Computed values

compound, symmetry, system, method, remark, E_surf [J/m^2]
Mg2CdZnO4, P4mm, "(110) surface, 11.0 Å film", MACE-MPA-0 (machine-learned potential), -, 0.5
InN (indium nitride), -, "(10-10) face, 6.1 Å thick", r²SCAN+rVV10, doubtful: it includes the strain energy of another functional's geometry, 1.5
(10-10) delta′-niobium nitride surface, -, 10.2 Å thick, DFT-PBE, doubtful: it includes the strain energy of another functional's geometry, 2.1
tetragonal LaAgCoGe2 (lanthanum silver cobalt germanide), I-4m2, "(100) face, 8.4 Å thick", MACE-MPA-0 (machine-learned potential), -, 1.0